## Ta-Au-Zn compound TaAuZn2 (space group No. 225)
rSCAN results
formation energy: 0.17 eV per atom

## Na3BiSe4 (sodium bismuth selenide) (space group No. 65)
r²SCAN results
remark: doubtful: it relaxed to a cell whose proportions differ from the given one's by over 8%
formation energy: -0.74 eV per atom

## Ag3Pd (space group Pm-3m)
r2SCAN+D3(BJ) results
formation energy: -0.08 eV per atom

## TaNiP (space group P63/mmc)
LDA results
formation energy: -0.77 eV per atom